Computed values

| Formula | Symmetry | Functional | Result |
|---|---|---|---|
| Bi4Ge3O12 | I4/mmm | r²SCAN+D3(BJ) | hole mass (harmonic mean over directions) 1.260 m_e |
| B4N3P | Amm2 | DFT-PBEsol | transverse speed of sound in a polycrystal 8.764 km/s; elastic Debye temperature 1479 K |